PET-OMAD-S (machine-learned potential) run on tetragonal ordered Mg0.5Zn0.5Ag3 (P4/mmm, no. 123) finished: shear modulus (Hill average) = 37.76 GPa, Young's modulus (Hill average) = 100.6 GPa, elastic constant C11 = 133.1 GPa, elastic constant C12 = 83.21 GPa, elastic constant C13 = 84.62 GPa, elastic constant C33 = 131.4 GPa
rVV10 run on rhombohedral AlTiI6 (R3, no. 146) finished: density = 4.851 g/cm³, mean distance to the nearest neighbour = 2.808 Å, lattice constant a = 7.062 Å, lattice constant c = 19.89 Å, mean distance from the Al site to its 6 nearest neighbours = 2.807 Å
PBEsol run on orthorhombic copper thiophosphate (Pmn21, no. 31) (remark: without LO-TO splitting) finished: top optical phonon = 491 cm-1; vs experimental value: highest zone-centre phonon 539 cm⁻¹ (298 K, A' mode, IR and Raman)
revPBE run on tetragonal TiNbSrBaO6 (P4mm, no. 99), biaxially strained by +2.4% in the (001) plane finished: theoretical band gap = 0.00 eV
PBE+U run on monoclinic Mn2SiMoO7 (Cm, no. 8) finished: hole mass (harmonic mean over directions) = 1.455 m_e, largest spin moment on one atom = 4.519 μB
PBEsol run on rhombohedral ordered GeSe0.4Te0.6 (R-3m, no. 166), under 0.5 GPa finished: volume = 23.8 Å³/atom
vdW-DF-cx run on monoclinic SnGeO3 (C2/m, no. 12), biaxially strained by -0.75% in the (001) plane finished: volume = 13.4 Å³/atom
HSE06@PBE run on tetragonal NbAlMg4O8 (I-4, no. 82), strained +2.25% in shear between [001] and [100] finished: theoretical band gap = 5.16 eV
PBE run on Pd2SeTe (P-6m2), -1% biaxial strain in the (0001) plane finished: lowest optical phonon at the zone centre (negative if imaginary) = 81.63 cm⁻¹
PET-OMat-S+D3(BJ) (machine-learned potential) run on hexagonal GaBNP (P-6m2, no. 187) (remark: without LO-TO splitting) finished: top optical phonon = 972 cm-1
LDA run on tetragonal Ti2LaKO6 (P4/mmm, no. 123) (remark: doubtful: it includes the strain energy of another functional's geometry) finished: energy of formation = -3.43 eV/atom
PBEsol run on cubic Cr4AlCuS8 (F-43m, no. 216), +2% biaxial strain parallel to (111), zero out-of-plane strain finished: net moment = 0.86 μB/atom